monoclinic hafnium(IV) oxide, Ag on the Hf site (Ag_{Hf}), charge state -3 by DFT (r2SCAN) (remark: such values missed their lab check) -> initial-state O 1s core-level binding energy shift relative to the pristine crystal for an atom 3.6 Å from the defect center -0.62 eV, initial-state O 1s core-level binding energy shift relative to the pristine crystal for an atom 4.6 Å from the defect center -0.86 eV
diamond cubic Si in Fd-3m, interstitial Hf, charge 0, spin 1, about C3v symmetry, nucleus: Si with 4 Si at 2.31 to 2.46 Å and 1 Hf at 2.52 Å, 2.52 Å from the atom with the most spin, mean of 3 alike by hybrid DFT (HSE06) (remark: the ground state is unsure; sensitive to the k-mesh) -> spin density integrated over the atom's Voronoi cell 0.053 electrons, s-orbital spin population in the atom's PAW sphere 0.002 electrons, spin-up minus spin-down p occupation in the atom's PAW sphere -0.005 electrons, d contribution to the site's PAW-sphere spin magnetisation 0.012 electrons
β-trisilicon tetranitride in P6_3/m, Os on the Si site (Os_{Si}), spin magnetic moments of 1 and 0 μB in charge states +1 and 0, respectively by hybrid DFT (HSE06) (remark: such values missed their lab check) -> free-to-bound emission linewidth at 0 K (electron capture in charge state +1) 0.50 eV, photoluminescence linewidth at 0 K for recombination of a valence-band hole with the defect in charge state 0 0.49 eV
reaction O2* → 2 O* on Ir(111) precovered with 1.2 (MeCp) per nm², cell cross-section 1.61 nm^2 by harmonic transition-state theory on RPBE//rev-vdW-DF2 -> base-10 logarithm of the forward reaction rate constant in s⁻¹ at 200 °C 12.0, base-10 logarithm of the forward reaction rate constant in s⁻¹ at 300 °C 12.2, base-10 logarithm of the forward reaction rate constant in s⁻¹ at 400 °C 12.3, log10 of the reverse rate coefficient in s⁻¹ per surface site at 300 °C, for unit coverages of the reacting species -5.1
α-tin(II) oxide, Au on the Sn site (Au_{Sn}) by r²SCAN+rVV10 with HSE06 band edges + a hydrogenic model with r²SCAN's band mass (remark: an unsure finite-size correction; spin-orbit coupling matters here, and is left out; less sure for a partly filled d or f shell; this method missed its lab check) -> acceptor level (0/−1) above Ev 0.11 eV, acceptor level (0/−1) below Ec 0.16 eV
reaction of [Fe(H2O)6]²⁺ with C5H7O2⁻ in water to give [Fe(C5H7O2)(H2O)4]⁺ and 2 H2O, ligand, in any protonation state: acetylacetonate by r²SCAN-D4/SMD//B3LYP-D4 with no outer waters (remark: the same calculation in ωB97M-V/SMD missed its lab check; the method's mean absolute error on like measurements is 8.8 log units) -> log10 K_assoc at T = 25 °C 16.9
clean W(110) surface, reaction HfCp(NMe2)3 → C11H22HfN3* + H* (by C-H scission; HfCp(NMe2)3 = (cyclopentadienyl)tris(dimethylamido)hafnium) at a full inhibitor layer of HCOOH (bound by HCOOH → CHO2* + ½ H2; 7.4 per nm²), surface cell area 1.48 nm², p = 10 Pa by transition-state theory on r²SCAN+rVV10 (remark: not checked against measurements; assumes that the H is carried off; the inhibitors move aside, over an unknown barrier; with estimated vibrations) -> log10 of the site-normalised net rate (s⁻¹) at 150 °C, parallel reactions not considered -10.0, log10 of the site-normalised net rate (s⁻¹) at 250 °C, parallel reactions not considered -9.4, log10 of the site-normalised net rate (s⁻¹) at 350 °C, parallel reactions not considered -9.0
amorphous In-Ga oxide (In:Ga = 2:1), O atom (bonded to 3 In and 1 Ga; 3.51 Å from the defect) at interstitial H (charge +1; as a hydroxyl; nearest metals Ga at 2.5 Å, Ga at 2.6 Å, In at 2.7 Å, In at 2.8 Å and In at 2.9 Å) by DFT (r2SCAN) (remark: not checked against measurements; a learned potential made the glass; without the cell's charged background, about 0.2 eV higher per unit of positive charge; with the core hole its sign may differ) -> O 1s BE shift (initial state only) vs. mean O BE of the defect-free film 0.27 eV, initial-state chemical shift of the O 1s XPS binding energy from the same atom's defect-free value 0.20 eV
Σ29 (520)[001] symmetric tilt grain boundary in diamond-cubic C by DFT (r2SCAN) -> maximum interstitial hole radius (hole center to nearest nucleus) 1.69 angstrom
process e⁻ + TiCl3(O2CH) → TiCl3 + O2CH⁻ (dissociative attachment, gas phase) by ωB97M-V//ωB97X-D3(BJ) (remark: not checked against measurements) -> thermochemical threshold at 0 K 0.32 eV
perovskite SrTiO3 with 4 Sr replaced by Ca in a supercell of 8 formula units, one quasi-random cell, (001) film at +3% biaxial strain, space group Pm, pseudocubic axes a ≤ b, single domain at 0 K and fixed strain by DFT (LDA) (remark: the same calculation in r2SCAN+rVV10 missed its lab check; the perovskite cell's tilts and polarity may come from its cation order; for one orientation of the dopants; the cell is polar, so this may be a frozen ferroelectric's response; omits the quantum motion that keeps real SrTiO3 non-polar) -> orientationally averaged static dielectric constant 45.0, static relative permittivity along the film normal 45.7, static dielectric constant along a 30.0, static dielectric constant along b 59.3, static relative permittivity along the c axis 45.7
fluorite-type nickel disilicide, B on the Si site (B_{Si}) by DFT (PBEsol) (remark: not checked against measurements) -> relaxation volume ΔV_rel -8.3 Å^3, formation energy sensitivity to equibiaxial tensile strain in the (001) plane, ∂E_form/∂ε 48 meV/%, formation energy change per unit tensile strain under [100] uniaxial stress 14 meV/%
OH-terminated amorphous SiO2 (4.1 OH nm⁻²), reaction O-H* + Ru(EtCp)2 → O-Ru(EtCp)* + EtCpH (Ru(EtCp)2 = bis(ethylcyclopentadienyl)ruthenium) at a full inhibitor layer of butyl(dimethylamino)dimethylsilane (bound by SiMe2(nBu)(NMe2) + H* → SiC6H15* + C2H7N; 2.1 per nm²), less one molecule per cell,, simulation cell cross-section 1.45 nm² by rev-vdW-DF2//r²SCAN+rVV10 (remark: not checked against measurements; one patch of a glass that a learned potential made; the slab has a lower form) -> reaction energy with the products still adsorbed, referenced to the separated reactants 0.55 eV
the reaction Al(N(CH3)2)Cl2* → Al(N(CH3)2)Cl* + Cl* on Al/Sc-terminated Al3Sc(111) by RPBE//rev-vdW-DF2 (remark: this method puts whole depositions too far uphill) -> reaction energy at infinite separation of the adsorbed species -0.10 eV
borophosphosilicate glass with three B and two P to 14 Si (modelled as Si28B6P4O75), reaction P-O + H2O → P-OH + H-O of one molecule with one P-O bond, at one 1.57 Å bond picked for a low transition state, with the attacked P bonded to 4 O, and the leaving O to 1 P and 1 Si at an angle of 128° to the bond by r²SCAN+rVV10 (remark: not checked against measurements; the glass is a bond-switching model) -> reactant complex energy with respect to the isolated molecule and the empty glass -0.55 eV
a-Ga2O3, Ga atom (bonded to 4 O; 2.84 Å from the defect) at an O vacancy holding one H (charge -1; as H on metal; the missing O was bonded to 3 Ga; nearest metals Ga at 1.1 Å, Ga at 1.6 Å, Ga at 2.5 Å, Ga at 3.1 Å and Ga at 3.4 Å) by DFT (r2SCAN) (remark: such values missed their lab check; a learned potential made the glass; metals trap two of the electrons, and in HSE06 such forms are almost never as stable as charge +1) -> C_Q(⁷¹Ga) -19.7 MHz, quadrupole asymmetry parameter η 0.11
model structure 2 for the SiO2-on-Si(001) system, O atom (bonded to 2 Si at 1.62 Å with an angle of 132°; 3.2 Å from the defect's centre; 4.8 Å into the amorphous SiO2 from the interface) at interstitial H (charge -1; 3.8 Å into the amorphous SiO2 from the interface) in a stack by r²SCAN ΔSCF on HSE06 geometries (remark: atoms' shifts narrowly missed their lab check; one small model of the interface) -> defect-induced shift in the O 1s binding energy of the same atom -0.51 eV
Rh(111) with an adatom, added Rh atom (originally bonded to 3 Rh) carrying 2 Cl and 1 CO, 1.55 nm^2 surface supercell by r²SCAN+rVV10 (remark: a state may be metastable; its electronic state is in doubt; r2SCAN+rVV10's magnetism here may be an artefact) -> Bader charge of the Rh atom 0.43 e, combined Bader charge of the ligands -1.17 e, outward movement of the Rh atom 0.30 angstrom, shortest Rh–surface bond length 2.50 angstrom, CN of Rh to the surface (remaining bonds, excluding ligands) 3
copper (Cu) in Fm-3m, F_Cu-H_i pair, supercell size: 108 sites by PBEsol on rescaled r²SCAN geometries (remark: not checked against measurements) -> binding energy of the lowest-energy configuration found (positive = attractive) 0.241 eV
Ga dangling bond (backed by three As) with added OH near the interface of Al2O3 on In0.5Ga0.5As(110), 0.8 Å into the In0.5Ga0.5As from interface 2, lower (110) face of In0.5Ga0.5As against Al2O3 by hybrid DFT (HSE06) (remark: one site in one model; shallow levels aren't counted; a lower structure may be missing; the passivant also bonds to other atoms; includes a wider rearrangement of the stack) -> stable charge state for EF from EV to EC in In0.5Ga0.5As 0.00 e
a-InGaZnO4, In atom (with a share of the trapped electrons; neighbours O at 2.13, 2.16, 2.16 and 2.37 Å; nearest metal Zn at 2.58 Å; 4.56 Å from the defect) at interstitial H (charge -1; as a hydroxyl; nearest metals Ga at 2.5 Å, Ga at 2.5 Å, Zn at 2.6 Å, Zn at 3.0 Å and In at 3.3 Å) by DFT (r2SCAN) (remark: such values missed their lab check, which had only other elements; a learned potential made the glass; it may ionize in a larger cell; metals trap two of the electrons, and in HSE06 such forms are almost never as stable as charge +1; includes a lasting rearrangement of the glass) -> indium-115 quadrupolar coupling C_Q -242 MHz, quadrupole asymmetry parameter η 0.83
gaseous SiFBr2, name: dibromofluorosilyl radical by B2GP-PLYP-D3(BJ)//ωB97X-D3(BJ) (remark: not checked against measurements) -> VIE 9.10 eV, E(neutral) − E(anion) with both at the neutral equilibrium geometry 1.93 eV, adiabatic electron affinity 2.90 eV, E(neutral) − E(anion) at the anion's equilibrium geometry 3.67 eV
SiCl2SiCl3(ads) on Si-terminated MoSi2(112), tetragonal phase by rev-vdW-DF2 -> shortest Si-Si bond length at the adsorbate/surface interface 2.34 angstrom, longest chlorine-silicon bond length in the adsorbate 2.08 angstrom, adsorbate Si–Si bond length 2.35 angstrom
bare TiN(100) slab, methoxo(methyl)bis(methylcyclopentadienyl)hafnium adsorbed, simulation cell cross-section 1.16 nm² by transition-state theory on rev-vdW-DF2//r²SCAN+rVV10 (remark: not checked against measurements) -> Arrhenius parameter Ea of molecular desorption at 250 °C 0.97 eV, decadic logarithm of the molecular desorption rate constant in s⁻¹ at 150 °C 8.9, decadic logarithm of the molecular desorption rate constant in s⁻¹ at 250 °C 11.1, decadic logarithm of the molecular desorption rate constant in s⁻¹ at 350 °C 12.6
one helium atom on suspended defect-free monolayer 1H-WS2, at the saddle point for passage through the sheet by r²SCAN+rVV10 -> distance d from the membrane midplane 0.52 angstrom, He Bader charge -0.10 e, shortest distance between the guest He and the W atoms of the sheet 1.73 angstrom, guest-induced pore widening (mean lateral shift of the nearest atoms away from the guest) 0.17 angstrom, largest atomic shift in the 2D host lattice 0.19 angstrom, deformation energy E_def of the sheet 1.18 eV
Si-centred dangling bond with C₃ back-bonds near the nitrogen-incorporated SiO2/4H-SiC polar-face interfaces, 0.7 Å into the 4H-SiC from interface 1, the Si face, (0001), of 4H-SiC against nitrided SiO2 by hybrid DFT (HSE06) (remark: one site in one model) -> integrated spin density in charge state -1 0.00 μ_B, distance from the Si atom to its nearest bonded neighbor, C, in the -1 charge state 2.003 angstrom, intrinsic atomic orbital (IAO) partial charge of Si in charge state -1 0.25 e
rock salt Al0.75Sc0.25N with Gd on 12.5% of the cation sites, stress-free, one quasi-random Al30Sc12Gd6N48 cell by HSE06 on r²SCAN+rVV10 geometries (remark: not checked against measurements; 4f levels left out) -> VBM relative to wurtzite, aligned at the anions 1.03 eV, conduction-band offset relative to the wurtzite phase, aligned at the anions -1.16 eV
gas-phase ion-pair formation e⁻ + AlMe2(SiH3) → AlMe2⁺ + SiH3⁻ + e⁻ by CCSD(T)//ωB97X-D3(BJ) (remark: not checked against measurements) -> thermochemical threshold at 0 K 7.83 eV
ligand dissociation RuO(acac)* → acac* + RuO* on the (0001) facet of Ru, acac: acetylacetonate by optB88-vdW//rev-vdW-DF2 (remark: the same calculation in rev-vdW-DF2 missed its lab check; close to its periodic image, so may depend on the cell's size; the barrier may be too low, as DFT didn't follow the whole path) -> reaction barrier measured from the adsorbed reactant 0.77 eV
TiC(001)/Cu(111) (rock-salt/fcc) heterostructure, listed bottom to top, common cell with 3:5 surface unit cells, peak strain 1.3%, successive crystals' close-packed directions rotated 14° by r²SCAN + Landauer transport (remark: this method missed its lab check on sharp joins of pure metals; an idealized interface) -> RA product 40.1 fΩ m², average reflected fraction of electrons incident from the lower TiC crystal 92.2 %, mean reflection coefficient for electrons arriving from the top Cu layer 97.9 %, G/A (Landauer) 0.02370 ×10¹⁵ S/m²
BiNb3 in Pm-3n, r2SCAN lattice parameters and atomic positions by hybrid DFT (HSE06) -> ballistic conductance per unit area across the (001) plane 0.181 ×10¹⁵ S/m², ballistic conductance per unit area across the (110) plane 0.191 ×10¹⁵ S/m², ballistic conductance per unit area across the (111) plane 0.195 ×10¹⁵ S/m²
adsorbed SiFI3 on the Si-terminated (011) surface of MnP-type RhSi (axis convention b < a < c) by detailed balance with unit sticking on optB88-vdW//rev-vdW-DF2 (remark: the same calculation in rev-vdW-DF2 missed its lab check on binding energies; some starts fell apart, so it may be short-lived) -> log10 of the rate constant for desorption in s⁻¹ at 200 °C 7.4, log10 of the rate constant for desorption in s⁻¹ at 300 °C 9.0, log10 of the rate constant for desorption in s⁻¹ at 400 °C 10.1